| formula | space group | case | functional | remark | result | experiment |
|---|---|---|---|---|---|---|
| AlH3(N(CH3)3)* → AlH2(N(CH3)3)* + H* on Al-terminated Al3Ta(110) | - | - | optB88-vdW//rev-vdW-DF2 | the same calculation in rev-vdW-DF2 missed its lab check; the saddle is mainly another motion than the bond's breaking; the top lies below the separated reactants or products | activation barrier from the adsorbed reactant 0.13 eV; energy of the transition state relative to the gas-phase reactant -1.40 eV | - |
| adsorbate-free Ru (0001) facet | - | C atom (bonded to H, 2 C and Zr; one of 5 alike) of intact adsorbed ZrCp(NMe2)3, adsorbate coverage of 0.99 per nm² | r2SCAN ΔSCF on r2SCAN+rVV10 geometries | its lab check passed, but had no case like this; the hole is probably overscreened in this small cell; a charge-transfer final state, so the main line may lie higher | core-level C 1s binding energy (from the Fermi level, calibrated to one measured line) 285.16 eV | - |
| amorphous Al2O3 between TiN(001) electrodes with 5.2 more O per nm² | - | H on O's site (1.8 Å into the amorphous Al2O3 from the electrode's outer plane; nearest its centre are H at 0.0 Å, Al at 1.7 Å and Ti at 2.0 Å) in a stack | PBEsol on r2SCAN geometries | atoms' shifts narrowly missed their lab check; one small model of the interface; the stack has a lower, rebuilt form | initial-state O 1s binding-energy shift caused by the defect (one atom 2.9 Å from the defect's centre, the lower in value of 2 sorts there) -0.03 eV; initial-state O 1s binding-energy shift caused by the defect (one atom 2.9 Å from the defect's centre, the higher in value of 2 sorts there) 0.08 eV; initial-state N 1s binding-energy shift caused by the defect (mean over 2 atoms 2.9 Å from the defect's centre) 0.11 eV; initial-state O 1s binding-energy shift caused by the defect (one atom 3.0 Å from the defect's centre, the lower in value of 2 sorts there) 0.04 eV; initial-state O 1s binding-energy shift caused by the defect (one atom 3.0 Å from the defect's centre, the higher in value of 2 sorts there) 0.15 eV; initial-state Ti 2p binding-energy shift caused by the defect (one atom 3.3 Å from the defect's centre) 0.05 eV | - |
| SiHN(C(CH3)(NCH3))(CH3)* → SiN(C(CH3)(NCH3))(CH3)* + H* on the Ni(111) surface | - | - | RPBE//rev-vdW-DF2 | not checked against measurements | reaction energy (each species adsorbed separately) -0.69 eV | - |
| wurtzite GaN with Be on 4.17% of the cation sites and O on 4.17% of the anion sites | - | stress-free, one quasi-random Ga46Be2N46O2 cell | HSE | not checked against measurements | static permittivity perpendicular to c (at fixed strain) 9.45; static permittivity along c (at fixed strain) 10.26 | - |
| reaction cyclo[CH2CHCHCHCHCH]* → C6H6* + H* on Ru/Si-terminated CsCl-type RuSi(110) | - | - | r2SCAN+rVV10//rev-vdW-DF2 | not checked against measurements | reaction energy (each species adsorbed separately) -0.01 eV | - |
| gas-phase dissociative ionization e⁻ + SnMe3(NCO) → SnMe2(NCO)⁺ + CH3 + 2 e⁻ | - | - | r2SCAN-D4//ωB97X-D3(BJ) | not checked against measurements | thermochemical threshold energy at 0 K 9.68 eV | - |
| Rh | Fm-3m | O trapped at a vacancy, vacancies in equilibrium, under 1 bar each of H2O and H2, if no compound forms | RPBE on rescaled r2SCAN geometries | not checked against measurements | log10 of the solubility in O atoms per host atom (100 °C) -52.8; log10 of the solubility in O atoms per host atom (400 °C) -29.8; log10 of the solubility in O atoms per host atom (800 °C) -18.9 | - |
| chlorine incorporated in place of oxygen in the amorphous Ga2O3 network | - | on a threefold-coordinated O site with Ga neighbors at 1.86, 1.86 and 1.89 Å in the pristine host | r²SCAN | a learned potential made the glass; not checked against measurements; one site in one model; may include the glass's own relaxation; includes a lasting rearrangement of the glass | transition level below conduction band (+1/-1) -0.30 eV | - |
| Ta | Im-3m | jump of one solute Ir atom into a neighboring Ta vacancy, 2.86 Å jump with fractional vector 0.5, 0.5, 0.5 | GGA-PBEsol | not checked against measurements | energy barrier 1.50 eV | - |
| C | Fd-3m | interstitial Si, charge -1, 1 unpaired electron, no free-carrier scattering, 1e20 defects/cm³ | r2SCAN + T-matrix and Boltzmann transport | this method missed its lab check on dopants that give free carriers; leaves out scattering by the defect's spin or reorientation | mean phonon-defect scattering rate from the force-constant change alone (4 THz) 0.61 ns⁻¹; mean phonon-defect scattering rate from the force-constant change alone (6 THz) 4.6 ns⁻¹; mean phonon-defect scattering rate from the force-constant change alone (8 THz) 100 ns⁻¹; mean phonon-defect scattering rate from the force-constant change alone (12 THz) 52 ns⁻¹; mean phonon-defect scattering rate from the force-constant change alone (16 THz) 150 ns⁻¹; mean phonon-defect scattering rate from the force-constant change alone (24 THz) 130 ns⁻¹ | - |
| H-covered Si(001)-2×1 | - | reaction SnCl4(g) + H* → SnCl3* + HCl(g) (exchange with a surface group; the two bonds swap partners) at a surface Ge atom next to Ge, slab model with a 2.36 nm² lateral cell | r2SCAN+rVV10 | not checked against measurements; other bonds change too | activation barrier (from the adsorbed state) 1.02 eV; transition-state energy (relative to the separated reactants) 0.65 eV; reverse barrier (from the adsorbed products) 1.42 eV; overall barrier (largest rise from any state to a later one, desorption included) 1.02 eV | - |
| non-crystalline In–Ga–Zn oxide with [In]:[Ga]:[Zn] = 4:1:1 | - | O atom (bonded to 4 In; 2.94 Å from the defect) at an O vacancy holding two H (charge +2; as one H on metal and a hydroxyl; the missing O was bonded to 3 In and 1 Zn; nearest metals Zn at 1.9 Å, In at 2.1 Å, In at 2.2 Å, In at 2.4 Å and In at 3.6 Å) | LAK on r2SCAN geometries | such values missed their lab check; a learned potential made the glass | quadrupole coupling C_Q of ¹⁷O 1.80 MHz | - |
| Zn segregant at the coincidence interface between Rh(111) and β-Si3N4(0001) | - | one solute atom per 1.56 nm², with Si3N4 strained 2% and 2% to fit a 25:3 surface-cell match at 30° rotation | r²SCAN | not checked against measurements; an idealized interface, with no sites tried inside the Si3N4 | segregation energy from a substitutional site in bulk Rh (negative if bound) (most stable site) -0.54 eV | - |
| otherwise H-passivated (110) surface of Ge | - | band of the bend of GeH bonded to three Ge (the higher in wavenumber of 2 such; one mode per cell) at the reacting site after the step GeH3* → GeH* + H2(g) (at two bonded surface atoms (Ge-GeH3 and Ge-H)), computational cell 1.4 nm² in area | rev-vdW-DF2 | the product may have lower forms | harmonic wavenumber 568 cm-1 | - |
| In2O3 (amorphous) | - | O atom (bonded to 4 In; 3.58 Å from the defect) at interstitial H (charge -1; as a hydroxyl; nearest metals In at 2.6 Å, In at 2.7 Å, In at 2.8 Å, In at 2.9 Å and In at 3.0 Å) | r²SCAN | not checked against measurements; a learned potential made the glass; metals trap two of the electrons, and in HSE06 such forms are almost never as stable as charge +1; includes a lasting rearrangement of the glass; without the cell's charged background, about 0.2 eV higher per unit of positive charge; with the core hole its sign may differ | initial-state O 1s binding-energy shift (relative to its element's mean in the defect-free film) 0.50 eV; initial-state O 1s binding-energy shift (relative to the same atom without the defect) 0.14 eV | - |
| CNH_ad → CN_ad + H_ad on PtSi (011) (Si-terminated, axes b < a < c) | - | - | optB88-vdW//rev-vdW-DF2 | the same calculation in rev-vdW-DF2 missed its lab check; the saddle is mainly another motion than the bond's breaking | activation barrier from the adsorbed reactant 0.23 eV | - |
| O vacancy in an Mo(110)-electrode stack of (010) m-HfO2 holding 5.6 more O per nm² | - | in m-HfO2, 7.3 Å from the outermost atomic plane of the electrode at interface 1, coordinated by 3 Hf, 9.4×10¹³ cm⁻² | r²SCAN | one site in one model; another charge is nearly as low | charge state at the electrode's Fermi level 1 e; number of Bader electrons that the electrode gains from the defect 0.38; shortest distance across the vacancy, Hf-Hf 3.43 Å | - |
| hydroxylated monoclinic ZrO2(-111), with 4.5 bridging OH per nm² | - | reaction O-H* + BCl3 → O-BCl2* + HCl (first ligand exchange), 1.33 nm² cell | r2SCAN+rVV10 | other bonds change too | zero-point correction to the reaction energy (from the separated reactants to the separated products) -0.09 eV | - |
| amorphous In-Ga-Zn oxide (In:Ga:Zn = 3:1:2) | - | In atom (neighbours O at 2.05, 2.10, 2.10, 2.20 and 2.20 Å; nearest metal Zn at 2.98 Å; 5.02 Å from the defect) at an O vacancy (charge +1; the missing O was bonded to 3 In and 1 Ga; nearest metals In at 2.0 Å, In at 2.2 Å, In at 2.3 Å, Ga at 2.9 Å and Zn at 3.2 Å) | LAK on r2SCAN geometries | a learned potential made the glass; this form is never the stable one in HSE06 | net s spin on the atom (in its PAW sphere) 0.001 electrons; net p spin on the atom (in its PAW sphere) 0.001 electrons; net d spin on the atom (in its PAW sphere) 0.000 electrons | - |
| diamond cubic Si | Fd-3m, no. 227 | substitutional Ta dopant (Ta_Si), M_tot = 1 μ_B at q = 0, M_tot = 2 μ_B at q = -1 | r²SCAN | this method missed its lab check | transition level above valence band (0/-1) 0.51 eV; transition level below conduction band (0/-1) 0.26 eV | Si (Fd-3m): defect level below the conduction band = 0.22 eV (for Ta, acceptor) |
| CH3* → CH2* + H* on W(110) | - | - | harmonic transition-state theory on optB88-vdW//rev-vdW-DF2 | the same calculation in rev-vdW-DF2 missed its lab check on barriers | log10 of the forward rate constant in s⁻¹ (200 °C) 8.2; log10 of the forward rate constant in s⁻¹ (300 °C) 9.1; log10 of the forward rate constant in s⁻¹ (400 °C) 9.7; log10 of the backward rate constant in s⁻¹ (300 °C, per site at unit coverages) 4.6 | - |
| surface-bound (CH3)3CN on the (111) facet of molybdenum | - | slab area 1.2 × 10⁻¹⁴ cm² per cell | rev-vdW-DF2 | - | work function (0.8 per nm²) 3.66 eV; mean Bader charge per adsorbate (0.8 per nm²) -1.01 e; work function (1.7 per nm²) 3.45 eV; mean Bader charge per adsorbate (1.7 per nm²) -0.88 e; work function (2.5 per nm²) 2.83 eV; mean Bader charge per adsorbate (2.5 per nm²) -1.02 e | - |
| wurtzite-type ZnO(0001) capacitor with Ta-terminated TaN(111) electrodes at zero bias | - | film: 8 cation layers, single domain, electrodes: rock-salt TaN strained to film | r2SCAN+rVV10 | the same calculation in HSE06 missed its lab check; an interface reacted; sensitive to the k-mesh; carriers spilled into the film in r2SCAN+rVV10, so barriers and fields reflect a pinned band edge, not the interface | electron barrier (interface that the polarization points away from) -0.15 eV; electron barrier (interface that the polarization points toward) -0.14 eV; hole barrier (interface that the polarization points away from) 1.34 eV; hole barrier (interface that the polarization points toward) 1.33 eV | - |